First-principles data

- Si in Fd-3m, interstitial oxygen atom at the Frank partial dislocation bounding an extrinsic stacking fault, Burgers vector 1/3⟨111⟩, line along ⟨110⟩, fault plane (111), core structure: 5/7 ring, with every atom fourfold, one defect per 15.4 Å of line: r2SCAN d_NN(O) at the dislocation core, q = 0 1.65 angstrom, q_Löwdin(O) at the dislocation core, defect charge q = 0 -0.79 e, lowest-energy site to core center distance (q = 0) 2.8 angstrom, excess Voronoi volume of its most stable site in the clean dislocation core, for charge state 0 3.8 %
- amorphous In-Ga-Zn oxide (In:Ga:Zn = 1:2:1), O atom (bonded to 3 Ga; 3.34 Å from the defect) at an O vacancy (charge 0; the missing O was bonded to 1 In, 2 Ga and 1 Zn; nearest metals Ga at 1.6 Å, In at 1.7 Å, Ga at 2.5 Å, Zn at 2.6 Å and In at 3.8 Å): HSE06 on r2SCAN geometries (remark: such values missed their lab check; a learned potential made the glass) ¹⁷O quadrupolar coupling constant C_Q 5.64 MHz
- gas-phase reaction Al(N(CH3)2)2(Me-amd) → Al(N(CH3)2)2 + Me-amd, Me-amd: N,N'-dimethylacetamidinate: PBE0-D3(BJ) (remark: not checked against measurements) enthalpy of reaction at 298 K 470.0 kJ mol⁻¹, ΔS_reaction (T = 298 K, P = 1 bar) 193 J/(mol K)
- low quartz (SiO2), Au(Si), charge 0, spin 1/2, about C1 symmetry, nucleus: Si with 4 O at 1.60 to 1.65 Å, 4.81 Å from the atom with the most spin: HSE06 site spin magnetisation (Voronoi-cell integration) -0.002 electrons, local s-channel spin population (PAW-sphere projection) -0.002 electrons, p-projected spin magnetization within the atom's PAW sphere -0.004 electrons, d contribution to the site's PAW-sphere spin magnetisation 0.001 electrons